First-principles data

Crystal  Space group  Case  Method  Remark  Orbital magnetoresistance with the field perpendicular to the current (three-axis average, field × mean free path = 100 T nm) [%]  Orbital magnetoresistance with the field perpendicular to the current (three-axis average, field × mean free path = 1000 T nm) [%]  Three-axis-averaged longitudinal orbital magnetoresistance at Bλ = 100 T·nm [%]  Three-axis-averaged longitudinal orbital magnetoresistance at Bλ = 1000 T·nm [%]
HfNiAl  P-62m  r2SCAN structure  HSE06 + Boltzmann transport with a constant mean free path  not checked against measurements  1.5  52  0.57  16
LaPd2Al3  P6/mmm  r2SCAN structure  PBEsol + Boltzmann transport with a constant mean free path  not checked against measurements  3.5  66  1.4  20
Lu2Ni12As7  P-6  relaxed using the r2SCAN functional  r2SCAN + SOC + Boltzmann transport with a constant mean free path  not checked against measurements  2.6  83  1.3  25
TlCu2Se2  I4/mmm  relaxed using the r2SCAN functional  PBEsol + Boltzmann transport with a constant mean free path  not checked against measurements  1.3  42  0.65  22
Y5Ni2Bi  I4/mcm  r2SCAN structure  r2SCAN + SOC + Boltzmann transport with a constant mean free path  not checked against measurements  5.8  120  3.1  39
La2Rh7  R-3m  relaxed using the r2SCAN functional  HSE06 + Boltzmann transport with a constant mean free path  not checked against measurements  6.0  87  2.7  31
LaAl4  I4/mmm  r2SCAN structure  PBEsol + Boltzmann transport with a constant mean free path  not checked against measurements  1.6  35  0.67  14
LuPd2Si  Pnma  r2SCAN structure, axes c < b < a  r2SCAN + SOC + Boltzmann transport with a constant mean free path  not checked against measurements  3.8  78  1.3  18
HfNi4P2  P42/mnm  relaxed using the r2SCAN functional  HSE06 + Boltzmann transport with a constant mean free path  not checked against measurements  2.0  44  0.62  10
Sc3As2  Pnma  r2SCAN structure, axes b < a < c  LAK + Boltzmann transport with a constant mean free path  not checked against measurements  1.2  46  0.45  15
211 MAX phase Ta2AlC  -  relaxed using the r2SCAN functional  LAK + Boltzmann transport with a constant mean free path  not checked against measurements  0.79  31  0.44  12
Y5Ir3  P63/mcm  r2SCAN structure  r2SCAN + Boltzmann transport with a constant mean free path  not checked against measurements; the structure isn't fully relaxed  3.2  84  1.4  21
MgRh6As4  P-6m2  relaxed using the r2SCAN functional  LAK + Boltzmann transport with a constant mean free path  not checked against measurements  3.3  78  2.0  26
Heusler Ni2ZrIn  Fm-3m  r2SCAN structure  PBEsol + Boltzmann transport with a constant mean free path  not checked against measurements  1.6  44  1.1  18
La2AuP2O  C2/m  r2SCAN structure, axes b < c < a  PBEsol + Boltzmann transport with a constant mean free path  not checked against measurements; its Fermi surface is small, so slight doping could change this greatly; it has a gap, or nearly one, in some functional, so may be no metal  4.2  150  1.3  12
K3Au5Pb  Imma  geometry optimized at the r²SCAN level, axis convention a < c < b  HSE06 + Boltzmann transport with a constant mean free path  not checked against measurements  4.3  100  2.3  37
Lu5Ge3  P63/mcm  r2SCAN structure  r2SCAN + Boltzmann transport with a constant mean free path  not checked against measurements  1.9  42  0.77  14
La7Rh3  P63mc  r2SCAN structure  r2SCAN + SOC + Boltzmann transport with a constant mean free path  not checked against measurements  6.6  140  2.5  35
YCo2B2  I4/mmm  relaxed using the r2SCAN functional  HSE06 + Boltzmann transport with a constant mean free path  not checked against measurements  0.30  11  0.10  2.6
HgCd2  I4/mmm  relaxed using the r2SCAN functional  PBEsol + Boltzmann transport with a constant mean free path  not checked against measurements  2.2  46  1.6  25
Zr3O  R32  r2SCAN structure  HSE06 + Boltzmann transport with a constant mean free path  not checked against measurements  4.9  110  2.3  36
Ta2Se  P4/nmm  relaxed using the r2SCAN functional  LAK + Boltzmann transport with a constant mean free path  not checked against measurements; without dispersion, so weakly bound layers or chains may lie too far apart  2.6  78  0.77  19
NaSi6  Cmcm  r2SCAN structure, axes a < b < c  PBEsol + Boltzmann transport with a constant mean free path  not checked against measurements  0.94  39  0.49  21
D0a MoNi3  -  geometry optimized at the r²SCAN level, axis convention a < c < b  r2SCAN + Boltzmann transport with a constant mean free path  not checked against measurements  0.97  29  0.41  13
AgMo6Te6  C2/m  r2SCAN structure, axes b < c < a  r2SCAN + SOC + Boltzmann transport with a constant mean free path  not checked against measurements; without dispersion, so weakly bound layers or chains may lie too far apart  0.52  25  0.28  11
MoP4  C2/c  geometry optimized at the r²SCAN level, axis convention a < c < b  r2SCAN + Boltzmann transport with a constant mean free path  not checked against measurements; its Fermi surface is small, so slight doping could change this greatly  3.4  170  0.73  8.6
Sr2Rh  Fm-3m  relaxed using the r2SCAN functional  r2SCAN + Boltzmann transport with a constant mean free path  not checked against measurements; the lattice has imaginary phonons at 295 K in one or more functionals  0.37  23  0.62  28
fcc Au  -  relaxed using the r2SCAN functional  HSE06 + Boltzmann transport with a constant mean free path  not checked against measurements  0.041  2.5  0.082  5.1
Mg2Cu  Fddd  r2SCAN-relaxed structure, a < b < c  r2SCAN + Boltzmann transport with a constant mean free path  not checked against measurements  4.1  87  1.9  32
Pt5TlP  P4/mmm  r2SCAN structure  r2SCAN + Boltzmann transport with a constant mean free path  not checked against measurements  1.1  41  0.38  10
LuOs3B2  P6/mmm  relaxed using the r2SCAN functional  LAK + Boltzmann transport with a constant mean free path  not checked against measurements  2.6  48  1.4  19
o-ScRuSi  -  at the r2SCAN equilibrium geometry, lattice constants ordered b < a < c  PBEsol + Boltzmann transport with a constant mean free path  not checked against measurements  1.4  42  0.81  19